First-principles data

1. monoclinic Sr$_{8}$NiCu$_{2}$ in C2/m: r²SCAN+rVV10 calculated band-gap energy 0.00 eV
2. orthorhombic SrPt$_{5}$P$_{2}$ in Immm: r2SCAN mean ε2 over 800–2500 nm (interband only, no Drude term) 32